Crystal & Space group & Case & Method & Remark & Result \\
\hline
α-cristobalite SiO2(101) with a single-silanol density of 4.9 nm⁻² & - & gain peak (mostly the O-H stretch of hydrogen-bonded OH bonded to Si; the higher in wavenumber of 2 such) in the infrared difference spectrum (after less before, reacting groups only, field normal to the surface, 20 cm-1 line width) of the step Al-O-H* + Hf(NMe2)4 → Al-O-Hf(NMe2)3* + HNMe2 (earlier: AlMe3 monomer binds at O-H and loses Me as CH4, then H2O replaces the grafted group's Me with OH, releasing CH4 (twice)), 1.6 nm² cell & r²SCAN+rVV10 & such values missed their lab check in r2SCAN+rVV10; the product may have lower forms & harmonic normal-mode frequency 3160 1/cm \\
Co & Fm-3m, No. 225 & in tension along [111], other stresses relaxed & r2SCAN & not checked against measurements; the functionals may not fail in the same way; in PBEsol an instability sets in before the peak & engineering strain corresponding to the ideal tensile strength 15 % \\
monoclinic ZrO2 & P21/c & Ti on Zr's site next to interstitial O, charge +1, spin 1/2, about C1 symmetry, nucleus: O with 3 Zr at 2.06 to 2.14 Å and 1 O at 2.27 Å, 2.27 Å from the atom with the most spin & PBEsol on HSE06 geometries & - & isotropic ¹⁷O hyperfine constant A_iso -15.6 MHz; electron–nuclear dipolar coupling constant T for ¹⁷O (A∥ = A_iso + 2T) -23.8 MHz; ¹⁷O quadrupole coupling constant -1.56 MHz; spin density integrated over the atom's Voronoi cell 0.150 electrons \\
4H-SiC & P63mc, No. 186 & Cl replacing C complexed with a C-on-Si antisite, 4H polytype, charge +2, spin 1/2, on the hexagonal site of Si and the quasi-cubic site of C, about Cs symmetry, nucleus: C with 4 Si at 1.88 to 1.89 Å, 4.35 Å from the atom with the most spin, mean of 2 alike & PBEsol on HSE06 geometries & - & isotropic ¹³C hyperfine coupling constant 24.8 MHz; dipolar ¹³C hyperfine coupling constant T (A∥ = a_iso + 2T) 1.49 MHz; spin density integrated over the atom's Voronoi cell 0.018 electrons \\
N1 Ti1 & Fm-3m, No. 225 & interstitial Nb & RPBE on r²SCAN geometries & not checked against measurements; it pushes an atom of Ti off its site & E_sol(Nb) vs. bulk Nb 9.66 eV \\
adsorbed N2H4 on Ru(10-15) bearing 1.2 preadsorbed 2,3-dimethylbutadiene (dmbd) molecules per nm² & - & 1.69 nm² cell, dmbd: 2,3-dimethylbutadiene & rev-vdW-DF2 & this method missed its lab check on clean surfaces; the clean surface's cell may differ in width & ΔE_ads relative to the clean surface (positive = weaker adsorption) 0.17 eV \\
H–Si(100)(2×1) with one Si–H bond per dimer atom & - & intact adsorbed NH2, coverage 0.85 per nm² & r²SCAN on r²SCAN+rVV10 geometries & at best metastable, as a reacted form is lower; a bond of the surface opens & ΔVL on adsorption with respect to the adsorbate-free substrate -0.25 eV \\
pristine (111) facet of Al & - & ordered monolayer of the alkyne C10H18 (R-C≡CH → RCC* + ½ H2, R = octyl), 4.84 molecules per nm², 1 per cell & rev-vdW-DF2 & - & number of gauche defects in the tails 0 per cell; average number of bonds to the surface 2 per molecule; bond length ⟨r(C_mol–Al_surf)⟩ 2.17 angstrom \\
Hf1 O2 & Pca21, No. 29 & Si replacing Hf complexed with Sc replacing Hf, charge 0, spin 1/2, about C1 symmetry, nucleus: Si with 6 O at 1.77 to 1.87 Å, part of the defect, 1.77 Å from the atom with the most spin & HSE06 & a lower, rearranged state exists; the electron may be partly the host's own & spin density integrated over the atom's Voronoi cell -0.013 electrons; s-projected spin magnetization within the atom's PAW sphere -0.004 electrons; Np↑ − Np↓ in the atom's PAW sphere -0.008 electrons; atomic d spin population ρd (PAW sphere) -0.003 electrons \\
Si-Ge bond-breaking step in wet etching of SiGe (modeled by the Si(GeH3)(OH)2-GeH3 cluster) by liquid water & - & no further explicit waters, etchant at 1 mol/L, an alternative to the lowest path found, direct path with no adduct & ωB97M-V/C-PCM//B3LYP-D4 & this method missed its lab check; ωB97M-V's barriers for Ge and SiGe are far above those from measured etch rates & effective activation Gibbs energy at 25 °C (maximum rise above the lowest preceding minimum, reactants included) 131.2 kJ mol⁻¹ \\
B1 N1 & F-43m, No. 216 & vacant B site complexed with S replacing N, charge +1, spin 1/2, about Cs symmetry, nucleus: S with 3 B at 1.88 to 1.89 Å, part of the defect, 2.37 Å from the atom with the most spin & r²SCAN on HSE06 geometries & may be spin-contaminated; the isotropic part lacks core polarization & isotropic hyperfine parameter a for ³³S 61.2 MHz; anisotropic ³³S hyperfine parameter b (A∥ = a + 2b) 9.80 MHz \\
the aqueous cleavage of the Zn-O bond of Zn(OH)(H2O)2-OGa(OH)2(H2O) (a cluster model of an oxide of In, Ga, Zn or Sn, such as IGZO or ITO) by oxalic acid & - & 3 further explicit waters, etchant at 1 mol/L, a path on which the metal first binds the new group & PBE0-D3(BJ)/SMD//B3LYP-D4 & this method missed its lab check; includes the metal's uptake of water; the metal may hold too few waters; forms with a further bridge, which can be much lower, were left out & ΔG(separated reactants → reactant complex) at 25 °C -62.0 kJ mol⁻¹; ΔG of TS2 vs. separated reactants (Zn–O formation, 25 °C) -50.2 kJ mol⁻¹; relative Gibbs energy ΔG of INT2 (bond uncleaved, incoming non-water group bound to the metal, 25 °C, separated reactants as zero) -71.0 kJ mol⁻¹; Gibbs free energy of TS3 (Zn-O bond cleavage) relative to the separated reactants at 25 °C -45.7 kJ mol⁻¹ \\
amorphous In-Zn oxide (In:Zn = 2:1) & - & O atom (bonded to 2 In and 2 Zn; 3.63 Å from the defect) at an O vacancy holding two H (charge +2; as one H on metal and a hydroxyl; the missing O was bonded to 4 In; nearest metals In at 1.9 Å, In at 2.4 Å, In at 2.5 Å, In at 2.9 Å and Zn at 3.5 Å) & LAK on r²SCAN geometries & such values missed their lab check; a learned potential made the glass & C_Q(¹⁷O) -1.34 MHz \\
bare Mo(110) & - & band of the symmetric C-H stretch of CH3 bonded to Pt (one mode per cell) at the reacting site after the step Pt(MeCp)Me3 → Pt(MeCp)Me2* + Me*, 1.1 nm² cell & r²SCAN+rVV10 & other bonds also changed, which the equation doesn't show; the product may have lower forms & mean length of the bonds involved in the stretch 1.095 angstrom; Cartesian interatomic force constant along the bond 29.9 eV/Å² \\
a-In–Ga–Zn–O with cation ratio In:Ga:Zn = 5:1:6 & - & O atom (bonded to 4 Zn; 3.66 Å from the defect) at interstitial H (charge -1; as a hydroxyl; nearest metals Zn at 2.5 Å, Zn at 2.6 Å, Ga at 2.7 Å, In at 2.7 Å and In at 2.8 Å) & r2SCAN & not checked against measurements; a learned potential made the glass; it may ionize in a larger cell; metals trap two of the electrons, and in HSE06 such forms are almost never as stable as charge +1; includes a lasting rearrangement of the glass; without the cell's charged background, about 0.2 eV higher per unit of positive charge; with the core hole its sign may differ & O 1s XPS binding energy shift (initial-state approximation) referenced to the mean of all O sites in the defect-free film -0.16 eV; defect-induced initial-state shift in the O 1s binding energy of the same atom 0.00 eV \\
indium gallium oxide (amorphous, 1 In per 5 Ga) & - & O atom (bonded to 3 Ga; 2.80 Å from the defect) at an O vacancy (charge 0; the missing O was bonded to 3 Ga; nearest metals Ga at 1.5 Å, Ga at 1.7 Å, Ga at 1.9 Å, Ga at 3.6 Å and Ga at 3.6 Å) & HSE06 on r²SCAN geometries & such values missed their lab check; a learned potential made the glass & C_Q(¹⁷O) 5.87 MHz \\
the product complex of the gas-phase ligand exchange WBr5 + AlI3 → WBr4I + AlBrI2 & - & doublet & PW6B95-D3(BJ)//ωB97X-D3(BJ) & not checked against measurements; strong spin-orbit coupling is left out & ΔH(298 K) relative to separated reactants -117.4 kJ mol⁻¹ \\
Rh–ring bond cleavage in adsorbed Rh(cyclo[CH2CHCHCHCHCH]) on Rh(100), giving Rh* and cyclo[CH2CHCHCHCHCH]* & - & - & harmonic transition-state theory on RPBE//rev-vdW-DF2 & - & log10 of the reverse rate constant in s⁻¹ at 300 °C, per site at unit coverages 7.8 \\
initially bare Pd(111), after adsorbing 3.8 Br per nm² & - & 0.79 nm² cell & r²SCAN+rVV10 & its electronic state is in doubt; r2SCAN+rVV10's magnetism here may be an artefact & Q_Bader (mean, before modification) of surface Pd that ends up bonded to 1 added Br -0.04 e; mean net atomic charge (Bader) after modification, surface Pd with 1 added Br neighbours 0.07 e; average initial length of the Pd–Pd back bonds left unbroken by the modification, for surface Pd atoms that bond to 1 added Br 2.754 angstrom; average length of the unbroken Pd–Pd back bonds after surface modification, for surface Pd atoms with 1 added Br attached 2.753 angstrom \\
gaseous Co(CF3)(CO)4 & - & name: tetracarbonyl(trifluoromethyl)cobalt & ωB97X-D3(BJ) & - & E_ZPE 1.302 eV \\
Si0.5Ge0.5(100)-(2×1):H, one H per dimer atom, with an F areal density of 4.9 nm⁻² replacing H & - & recoil ejection of SiF2 from the surface, kick along the outward normal to the group SiF2 as a whole, which has 2 Si-Si bonds to the surface and whose Si lies 3.01 Å below the highest atom, 1.22 nm² cell at 0 K & r2SCAN & on a coarse k-mesh that may miss the band edges & computed electronic band gap of the surface slab before the recoil impulse 0.64 eV \\
pristine (010) facet of β-phase Ga2O3 & - & surface O atom (bonded to 2 Ga, and to Si of the adsorbate; 0.2 Å above the adsorbate-free surface's top heavy atom) beside reacted SiMe2(NMe2)2 (split into C4H12NSi (on Ga and O) and C2H6N (on Ga)), coverage 0.73 per nm² & r²SCAN on r²SCAN+rVV10 geometries & the surface is metastable, as it has a lower form; other products may be lower & net Bader charge of the oxygen atom in the ground state -1.47 e; final-state Bader charge of O, including the core-hole charge -0.88 e \\
Ru1 Ti1 & Pm-3m, No. 221 & Ca diffusion via vacancies, starting from Ca on Ru's site and a vacancy of Ru, whose lowest pair has Ca moved to Ti's site, rich limits set by the pure elements or spontaneous vacancies, ignoring other compounds & optB86b-vdW on r²SCAN geometries & the same calculation in r2SCAN missed its lab check; a structure wasn't relaxed in its final electronic state; may not be converged with the cell's size; an upper bound; diffusion in real samples may be far faster & activation energy of diffusion with equilibrium vacancies, Ru-rich 6.40 eV; activation energy of diffusion with equilibrium vacancies, Ti-rich 4.87 eV \\
pristine (111) facet of Ag & - & ordered monolayer of the alcohol C10H5F17O (R-OH → RO* + ½ H2, R = 1H,1H,2H,2H-perfluorodecyl), 2.32 molecules per nm², 1 per cell & optB88-vdW on rev-vdW-DF2 geometries & not checked against measurements; noisy by about 0.05 eV & surface work function prior to functionalisation 4.78 eV \\